AlScTe3 (space group R-3) by HSE06 (remark: doubtful: it includes the strain energy of another functional's geometry) -> ΔE_mix vs. R-3 Sc2Te3 and R-3 Al2Te3 39.64 meV per atom